Within DFT-r2SCAN, an In atom (bonded to 6 O; 2.78 Å from the defect) at interstitial H (charge -1; as H on metal; nearest metals Zn at 1.7 Å, Zn at 1.7 Å, Ga at 2.2 Å, In at 2.8 Å and In at 3.0 Å) in a-InGaZnO4 (remark: such values missed their lab check, which had only other elements; a learned potential made the glass; usually not the lowest form at this charge) is found to have a quadrupole coupling C_Q of ¹¹⁵In of 172 MHz and a field-gradient asymmetry η of 0.71.